Compound	Functional	Remark	Result
amorphous S0.78Sb0.22	r2SCAN+rVV10	a learned potential made the glass	specific heat capacity in the harmonic approximation at 100 K 0.277 J g⁻¹ K⁻¹; specific heat capacity in the harmonic approximation at 150 K 0.348 J g⁻¹ K⁻¹; specific heat capacity in the harmonic approximation at 200 K 0.391 J g⁻¹ K⁻¹; specific heat capacity in the harmonic approximation at 250 K 0.418 J g⁻¹ K⁻¹; specific heat capacity in the harmonic approximation at 300 K 0.435 J g⁻¹ K⁻¹; specific heat capacity in the harmonic approximation at 400 K 0.453 J g⁻¹ K⁻¹
amorphous Ga50In31W19 oxide	r2SCAN+rVV10	a learned potential made the glass	specific heat capacity in the harmonic approximation at 100 K 0.174 J g⁻¹ K⁻¹; specific heat capacity in the harmonic approximation at 150 K 0.251 J g⁻¹ K⁻¹; specific heat capacity in the harmonic approximation at 200 K 0.310 J g⁻¹ K⁻¹; specific heat capacity in the harmonic approximation at 250 K 0.354 J g⁻¹ K⁻¹; specific heat capacity in the harmonic approximation at 300 K 0.388 J g⁻¹ K⁻¹; specific heat capacity in the harmonic approximation at 400 K 0.432 J g⁻¹ K⁻¹
amorphous Se0.94Sb0.06	r2SCAN+rVV10	a learned potential made the glass	specific heat capacity in the harmonic approximation at 500 K 0.301 J g⁻¹ K⁻¹; specific heat capacity in the harmonic approximation at 600 K 0.303 J g⁻¹ K⁻¹
amorphous Si0.49Al0.17B0.17Ca0.17O1.66	r2SCAN+rVV10	a learned potential made the glass	specific heat capacity in the harmonic approximation at 100 K 0.285 J g⁻¹ K⁻¹; specific heat capacity in the harmonic approximation at 150 K 0.439 J g⁻¹ K⁻¹; specific heat capacity in the harmonic approximation at 200 K 0.567 J g⁻¹ K⁻¹; specific heat capacity in the harmonic approximation at 250 K 0.672 J g⁻¹ K⁻¹; specific heat capacity in the harmonic approximation at 300 K 0.760 J g⁻¹ K⁻¹; specific heat capacity in the harmonic approximation at 400 K 0.893 J g⁻¹ K⁻¹